formula	case	theory	remark	CBM depth below vacuum [eV]
ordered W0.25Mo0.75S0.25Se1.75	two-dimensional crystal, strained +1% along both in-plane axes	LAK	doubtful	4.27
In2GaSb3S9	sheet	PBEsol	doubtful	4.61
ordered WS1.5Se0.5	two-dimensional crystal	PBEsol	doubtful	3.51
Sb2Se2Te	two-dimensional crystal	HSE06+D3(BJ)	doubtful	4.65
diphosphorus triselenide	two-dimensional crystal	r2SCAN	-	3.57
ordered GaTe0.25Se0.25S0.5	two-dimensional crystal, strained +1% along both in-plane axes	PBE0@PBE	doubtful	3.70
CdSn3O4	sheet, +2% uniaxial strain in its plane, at right angles to a shortest lattice vector	HSE06@PBE	doubtful	2.46
GaN	sheet	PBEsol	-	3.05
BSb	sheet	HSE06	-	4.17
BAs	sheet	PBE	-	4.16
MoSe2	sheet	PBEsol	-	3.79
ordered In0.75Ga0.25Se0.75S0.25	two-dimensional crystal, strained +1.5% along both in-plane axes	PBEsol	-	4.55
HgZnCl4	sheet, +3% uniaxial strain in its plane, at right angles to a shortest lattice vector	PBE+D3	-	5.04
ordered SiAs0.5P0.5	two-dimensional crystal, strained +4% along both in-plane axes	revTPSS	doubtful	4.21
InGaS2	sheet	PBE0@PBE	doubtful	3.62
CdI2	sheet, +2.25% biaxial strain in its plane	WC	-	3.81
ordered W0.5Mo0.5Se2	two-dimensional crystal, keeping the WMoS4 lattice	PBEsol	-	3.75
CrFeBr6	two-dimensional crystal, strained -0.8% along both in-plane axes	revPBE	not the ground state	5.88
HfPtS2Se2	two-dimensional crystal, strained +0.8% along both in-plane axes	r2SCAN	doubtful	5.22
NbSeI2	sheet, -2.4% biaxial strain in its plane	PBEsol	-	4.76
Bi2S3	sheet, +1.5% uniaxial strain along a shortest lattice vector	PBE+D3	-	5.45
MoSeTe	two-dimensional crystal	PBE	-	3.63
GeSb2SeTe3	two-dimensional crystal, +1% uniaxial strain along the shortest lattice vector, other dimensions fixed	PBE	doubtful	4.78
Sn2GeSe6	two-dimensional crystal	PBE	-	5.40